- (041) MAB phase Mn2AlB2 surface (space group Cmmm, orthorhombic): r²SCAN E_vac − E_F 4.63 eV
- SrSn3S4 (space group Pm): HSE cell volume per atom 25.4 Å^3/atom
- InGeO3 (space group P-31m): HSE calculated direct band gap 3.34 eV
- Y4PtIn (space group F-43m), (211) surface: r²SCAN surface formation energy 1.21 J/m²
- hexagonal CaGa2P2 (space group P6_3/mmc, hexagonal): PBEsol, with HSE06's band energies n-type weighted mobility μ_n(m_d*/m_0)^(3/2) 320 cm²/(V s), μ(m*_DOS/m_0)^(3/2) for holes 83 cm²/(V s), μ_p in the basal plane of a uniaxial (tetragonal, trigonal or hexagonal) crystal 410 cm²/(V s), electron mobility along the c axis of a tetragonal, trigonal or hexagonal crystal 46 cm²/(V s), ambipolar charge-carrier mobility (μ_amb) 285 cm²/(V s)
- cubic Gd3InO6 (space group Ia-3, cubic), gap: HSE06, wavelength: 589, thickness: 500: an independent-particle absorption spectrum (r2SCAN, shifted to HSE06's gap) calculated absorption onset relative to the band gap 0.11 eV, refractive index at 589 nm 2.01, birefringence Δn at 589 nm 0.000
- tetragonal ScTiAs (space group I4/mmm, tetragonal): r²SCAN volumetric mass density 5.19 g/cm³, E_compound − E_competing phases 11 meV atom⁻¹, cohesive energy of the solid 4.97 eV/atom, electronic density of states at the Fermi level N(E_F) 0.55 per eV per atom
- α-LiFeO2-type LiInO2: r²SCAN cell volume per atom 10.9 Å^3/atom